Calculated properties

Q: What does HSE give for monoclinic scandium tungsten nitride (ScWN$_{3}$) in P2$_{1}$/m, #11?
A: The lattice constant a is 5.318 Å, the lattice constant b is 3.475 Å, the lattice constant c is 7.903 Å, the density is 6.481 g/cm³, the mean distance to the nearest neighbour is 1.900 Å and the β of the conventional cell is 108.2 °.